Calculated properties

- BaHoAgS3 (C2/m), neutral S vacancy, S-rich: HSE06+D3 formation energy 2.7 eV
- PtTi5 (Cmmm, #65): DFT-r2SCAN largest atomic moment 1.03 μB, magnetisation 0.00 T, size of the spin polarisation at Fermi level 0.00 %, lead of parallel spins over the best other order -64 meV per magnetic atom
- C3N2Zr8 (C2/m, #12): DFT-r2SCAN density 6.47 g/cm³, energy above competing phases 27 meV/atom, cohesive energy 7.14 eV/atom, states at Fermi level 0.36 per eV per atom
- ZnPdP2O7 (Imma), (001) surface: DFT-r2SCAN surface energy 0.8 J/m²
- GaN8Ti7 (Fm-3m, #225): DFT-r2SCAN formation energy -1.7 eV per atom
- CrLi3Ni4O8 (C2/m, #12): DFT-r2SCAN volume 9 Å³ per atom
- As7C8CdTa16 (P-6m2, #187): DFT-r2SCAN formation energy -0.6 eV per atom
- Mg3O8V2 (Cmce, #64), Ag on the Mg site: r2SCAN, against HSE06's band edges defect's donor level, below the conduction-band bottom 3.62 eV, defect's acceptor level, above the valence-band top 2.38 eV, defect's deepest level, from the nearer band edge 2.38 eV, peak of the defect's emission 1.80 eV, defect's classical barrier to capture 1.04 eV
- As26Ga27N(101) (P1, #1): DFT-r2SCAN surface energy 0.9 J/m²
- AgAlSe4Zn2 (I-4, #82): r2SCAN+rVV10 bulk modulus 66 GPa
- CCl2N2Sr2 (C2/m, #12): DFT-HSE06 theoretical least direct gap 5.95 eV
- Pd5Sb3Tl(011) (Cmcm, #63): DFT-r2SCAN (remark: perhaps lowered by a distortion) surface energy 0.7 J/m²
- Ta2CrB2 (P4/mbm): DFT-r2SCAN density 12.83 g/cm³, energy above competing phases -23 meV/atom, cohesive energy 7.05 eV/atom, states at Fermi level 0.27 per eV per atom
- NiPd3Si4 (P21/m): DFT-r2SCAN volume 14 Å³ per atom
- FeSi2Ta (Immm, #71): DFT-r2SCAN magnetic moment 0.0 μB per atom
- BiO6Y3 (R-3, #148), interstitial Se atom: the study of a defect (r2SCAN, against HSE06's band edges) defect's formation energy in mid-gap, under the growth that favours it 1.66 eV, interstitial's formation energy in mid-gap, from its element 1.56 eV